DFT results

Compound & Space group & Functional & Formation energy [eV/atom] \\
\hline
LaCsSi4 & C2221 & PBEsol & -0.17 \\